Computed values

| Formula | Space group | Theory | Result |
|---|---|---|---|
| C16H10CdN4O4S2 | P-1 | r2SCAN+rVV10 | average atomic basin volume of cadmium from Bader analysis 15.2 Å³; average atomic basin volume of carbon from Bader analysis 9.2 Å³; average atomic basin volume of oxygen from Bader analysis 15.3 Å³; average atomic basin volume of nitrogen from Bader analysis 15.3 Å³; average atomic basin volume of hydrogen from Bader analysis 4.9 Å³; average atomic basin volume of sulfur from Bader analysis 26.2 Å³ |
| Ti12Nb6Ir | R-3 | r2SCAN | average atomic basin volume of titanium from Bader analysis 14.1 Å³; average atomic basin volume of niobium from Bader analysis 23.3 Å³; average atomic basin volume of iridium from Bader analysis 24.4 Å³ |